Pd₃Ag in Pm3̄m; vdW-DF2; calculated band gap 0.0 eV
Al₃BAs₄ in R3m; DFT (r2SCAN); calculated band gap 0.7 eV
CdZn₃S₂Se₂ in P3m1; HSEsol; calculated band gap 2.3 eV
HfNbO₄ in I4̄m2, at 16 GPa; hybrid DFT (HSE06); calculated band gap 0.0 eV
TiCu₃Ga₄ in P4/mmm; hybrid DFT (HSE06); calculated band gap 0.0 eV
Ta₃Ti₃CN₂ in P3m1; PBEsol+DMFT; calculated band gap 0.0 eV
Heusler FeCo₂Ge, uniaxially strained by +1.6% along [111]; HISS; calculated band gap 0.0 eV
TiW₅Si₄ in P4/mmm; hybrid DFT (HSE06); calculated band gap 0.0 eV
ScInGa₂N₄ in C2/m; vdW-DF-cx; calculated band gap 1.5 eV
Ni2AuCd in P4/mmm, -1% uniaxial strain along [100]; HSEsol+SOC; calculated band gap 0.0 eV
Ga₃AlPAs₃ in Amm2; hybrid DFT (HSE06); calculated band gap 1.7 eV
LiC₂O₂ in C2/m, +2% (010) biaxial strain, out-of-plane dimension fixed; MS2; calculated band gap 2.8 eV